First-principles data

Within HSE06, a (010)-cut slab of Au5Sc (about 8 Å thick, with Cu for the outermost Au) is found to have a work function of 3.5 eV.